{"compound": "CoNiAuAgSn₄", "space_group": "Cm", "method": "DFT-PBEsol", "average DOS within approximately ±0.4 eV of the Fermi level [states/eV per atom]": 0.548, "isotropic shear modulus μ (Hill approximation) [GPa]": 40.96, "Hill-averaged Young's modulus [GPa]": 109.2, "highest Gamma-point phonon wavenumber of the calculated cell [1/cm]": 234.6, "mixing enthalpy with respect to C2/m Ni₂AuAgSn₄ and C2/m Co₂AuAgSn₄ [meV per atom]": 1.545, "Poisson's ratio (Voigt–Reuss–Hill average)": 0.333}
{"compound": "Nb5Ge", "space_group": "Cmmm", "method": "vdW-DF3-opt1", "average DOS within approximately ±0.4 eV of the Fermi level [states/eV per atom]": 0.883}
{"compound": "In₂AlBSb₄", "space_group": "P1", "system": "In_Al[0], 32-atom host supercell", "method": "DFT-PBEsol", "average DOS within approximately ±0.4 eV of the Fermi level [states/eV per atom]": 0.108}
{"compound": "6R-TaS2", "space_group": "R3m", "system": "I substituting for S (site 1 of 4), 2.78% I", "method": "DFT-HSE06", "remark": "doubtful: the cells may differ in a second way, such as a distortion that only some of them made, so their differences needn't come from the stated change", "average DOS within approximately ±0.4 eV of the Fermi level [states/eV per atom]": 0.334}